Computed values

Q: What does DFT-r2SCAN give for the C(O)–F(O) center in monoclinic gallium oxide (remark: C_O–F_O(+6) may not be converged; C_O–F_O(+5) may not be converged)?
A: The (6+/5+) transition level above the valence band is -0.41 eV.